Computed values

Q: What does r²SCAN give for Mg<sub>2</sub>Pt (No. 140)?
A: The mass density is 7.21 g cm⁻³, the E<sub>hull</sub> (compound itself excluded from the hull) is -18 meV per atom, the cohesive energy per atom is 3.77 eV per atom and the N(E<sub>F</sub>) is 0.23 per eV per atom.

Q: What does r²SCANh give for KBaNbS4 (I-4)?
A: The theoretical E<sub>g</sub>^dir is 2.81 eV, the mass density is 3.06 g cm⁻³ and the E<sub>hull</sub> (compound itself excluded from the hull) is 122 meV per atom.

Task: estimate the GGA-PBEsol result for CeB6 (Pm-3m).
Answer: Hubbard-I f-to-conduction-band excitation energy 3.1 eV

Task: estimate the r²SCAN result for barium tetratitanate (No. 59).
Answer: average volume per atom 12.5 Å^3/atom